DFT results

With r²SCAN, we obtain for a near-interface V_C for SiO2 on polar-face 4H-SiC (model 3) (3.2 Å into the 4H-SiC from interface 2, the C face, (000-1), of 4H-SiC against SiO2, at a site bonded to 4 Si, Fermi level at the VBM of 4H-SiC, against graphite) (remark: one site in one model; the carrier is trapped on other atoms nearby; involves a charge that breaks a bond of the interface's own; not checked against measurements) a formation energy for a defect charge of -1 of 6.61 eV and a formation energy for a defect charge of -2 of 8.75 eV.
Calculations on a regular bond between Al and Sn near the interface of amorphous Al2O3 on (001) SnO (0.7 Å into the SnO from interface 1, total charge 0, reaction: Al-Sn + NH3 → Al-NH2 + H-Sn) with HSE06+D3(BJ) + transition-state theory with a kT/h prefactor (remark: one path at one site in one model; may include a change elsewhere in the stack; not checked against measurements) yield a log10 kf (kf in s⁻¹, ZPE-corrected) at 125 °C of -19.3, a log10 kf (kf in s⁻¹, ZPE-corrected) at 400 °C of -5.9, a log10 kr (s⁻¹, ZPE-corrected, T = 125 °C) of -6.8 and a log10 kr (s⁻¹, ZPE-corrected, T = 400 °C) of 1.5.
Calculations on a zirconium dopant on a gallium site in ZB GaAs (net spin 0 μB at charge +1 and 1 μB at charge 0) with HSE06 yield a mass-weighted structural difference ΔQ = (Σ mi ΔR_i²)^½ between charge states +1 and 0 of 1.32 amu^½ Å and a largest atom displacement on changing charge state, +1/0 of 0.04 Å.
With RPA@PBEsol//r2SCAN+rVV10, we obtain for the reaction HBr(g) → HBr(surface, split or whole) on SrO-ended tetragonal SrTiO3(001) after HBr adsorption at 2.5 per nm² on the bare surface (1.21 nm² cell) (remark: not checked against measurements) a mean energy of reaction for building up this coverage from zero of -2.42 eV.
With LAK on r2SCAN geometries, we obtain for an In atom (with a share of the trapped electrons; neighbours O at 2.15, 2.23, 2.29 and 2.31 Å; nearest metal Zn at 2.72 Å; 1.51 Å from the defect) at an O vacancy (charge 0; the missing O was bonded to 2 In and 2 Zn; nearest metals In at 1.5 Å, Zn at 1.8 Å, Zn at 2.2 Å, Ga at 3.0 Å and In at 3.1 Å) in amorphous multicomponent oxide with In, Ga and Zn cations in a mole ratio of 1:1:4 (remark: such values missed their lab check, which had only other elements; a learned potential made the glass) a nuclear quadrupole interaction constant C_Q(¹¹⁵In) of -253 MHz and an asymmetry parameter η of the electric field gradient tensor of 0.54.
Calculations on interstitial Ir in alpha-Al2O3 (space group R-3c) (in its lowest form at each charge) with DD-r2SCAN (remark: the supercell may bias an open shell's anisotropy; not checked against measurements) yield a minimum eigenvalue of the elastic dipole tensor P(q = +2), electron chemical potential at the VBM (positive for a defect that expands the host) of 20.3 eV, an intermediate principal value of the force dipole tensor (elastic dipole, positive for dilation of the crystal) in the +2 charge state, EF at the valence band top of 24.0 eV and a P1 in the +2 charge state for EF = Ev (elastic dipole principal values ordered P1 ≥ P2 ≥ P3, positive for dilatation of the crystal) of 49.8 eV.
With HSE06 on r2SCAN geometries, we obtain for an O atom (of a hydroxyl; neighbours Zn at 2.00 Å (which has 4 O), Zn at 2.01 Å (4 O), In at 2.24 Å (3 O); H at 1.006 Å; 1.01 Å from the defect) at interstitial H (charge -1; as a hydroxyl; nearest metals Zn at 2.3 Å, Zn at 2.4 Å, Zn at 2.4 Å, In at 2.7 Å and Zn at 2.8 Å) in amorphous In-Zn-O with In:Zn = 1:3 (remark: such values missed their lab check; a learned potential made the glass; it may ionize in a larger cell; metals trap two of the electrons, and in HSE06 such forms are almost never as stable as charge +1; includes a lasting rearrangement of the glass) a NQCC C_Q for ¹⁷O of -3.67 MHz and an asymmetry parameter η of the electric field gradient tensor of 0.62.
With PBEsol ΔSCF on r2SCAN+rVV10 geometries, we obtain for a surface Cu atom (bonded to 9 Cu, and to Ge of the adsorbate; level with the adsorbate-free surface's top heavy atom) beside intact adsorbed Ge(OMe)4 on adsorbate-free Cu (111) facet (coverage 1.14 per nm²) (remark: its lab check passed, but had no case like this; at best metastable, as a reacted form is lower) a binding energy of the Cu 2p3/2 photoemission line (zero at the Fermi level, calibrated using one measured line) of 932.90 eV and a binding energy offset of the copper 2p3/2 photoemission peak from the substrate's own peak of 0.09 eV.
Calculations on a surface Zr atom (bonded to 6 O, and to O of the adsorbate; 1.1 Å below the adsorbate-free surface's top heavy atom) beside intact adsorbed N2O on bare m-ZrO2(-111) surface (coverage 0.75 per nm²) with HSE06 ΔSCF on r2SCAN+rVV10 geometries (remark: its lab check passed, but had no case like this; its calibration, in a metal, may not carry over; less sure for a transition metal in a compound) yield a BE(Zr 3d5/2) relative to E_vac of the surface prior to adsorption (single-line experimental calibration) of 187.00 eV.
With r2SCAN+rVV10//rev-vdW-DF2, we obtain for the reaction MoHCp(CO)3* → MoH(CO)3* + (Cp)* on Mo(110) precovered with 9.1 CO per nm² (1.75 nm² cell) (remark: the same calculation in rev-vdW-DF2 missed its lab check on clean surfaces' barriers; only an estimate, as no saddle converged; the clean surface's value is doubtful) a ΔΔE_TS (covered − clean, each vs. gas phase) of 4.20 eV.
With ωB97M-V//ωB97X-D3(BJ), we obtain for gaseous V(vinyl)3 (name: trivinylvanadium) (remark: not checked against measurements) an adiabatic ionization energy (rearranged cation) of 6.62 eV.
Calculations on a germanium dopant on a gallium site adjacent to a fluorine interstitial defect in hexagonal GaN (charge +1, spin 1/2, about C1 symmetry, nucleus: N with 3 Ga at 1.89 to 1.95 Å and 1 F at 2.15 Å, with the most spin) with PBEsol on HSE06 geometries (remark: this charge is never the stable one) yield an isotropic part of the nitrogen-14 hyperfine tensor of 23.9 MHz, a nitrogen-14 anisotropic hyperfine parameter (A∥ − a)/2 of 34.2 MHz, a ¹⁴N NQCC of 3.30 MHz and a site spin magnetisation (Voronoi-cell integration) of 0.709 electrons.
Calculations on the aqueous conversion of [WO2(C9H6NO)(OH)2]⁻ (distorted octahedral, singlet, ligand bound by 1 phenolic O and 1 ring N) to [WO3(C9H6NO)]⁻ (trigonal bipyramidal, singlet, ligand bound by 1 phenolic O and 1 ring N) (balanced by liquid water; ligand, in any protonation state: 8-hydroxyquinolinate) with PBE0-D3(BJ)/SMD//B3LYP-D4 with no outer waters (remark: not checked against measurements) yield a ΔG° at 25 °C of 1.7 kJ/mol.
Calculations on a vanadium dopant on a silicon site adjacent to a hydrogen interstitial defect in 4H-SiC (4H polytype, charge -2, spin 1, on the quasi-cubic site of Si, about Cs symmetry, nucleus: Si with 4 C at 1.84 to 1.96 Å and 1 H at 1.86 Å, 2.97 Å from the atom with the most spin) with PBEsol on HSE06 geometries (remark: the isotropic part lacks core polarization) yield a ²⁹Si isotropic hf coupling (Axx + Ayy + Azz)/3 of -18.4 MHz and a silicon-29 dipolar hyperfine coupling constant (A∥ − A_iso)/2 of -0.69 MHz.
Calculations on Hf on Ga's site next to Li on Ga's site in β-Ga2O3 (space group C2/m) (charge -1, on the Ga site with 6 O at 1.94 to 2.07 Å, atom: Li with 6 O at 1.96 to 2.36 Å, part of the defect) with PBEsol ΔSCF on r2SCAN geometries (remark: such values missed their lab check, which had only other elements) yield a Li 1s XPS chemical shift vs. Li on the Ga site (q = -2) of 0.55 eV.
With r2SCAN ΔSCF, we obtain for a Ga atom (neighbours O at 1.81, 1.91, 1.92, 2.02 and 2.02 Å; nearest metal Zn at 2.82 Å) in amorphous Ga-Zn-O with Ga:Zn = 1:1 (defect-free, quenched sample 3) (remark: not checked against measurements; a learned potential made the glass) a Ga 2p binding energy relative to the average for gallium in the defect-free film of -0.10 eV.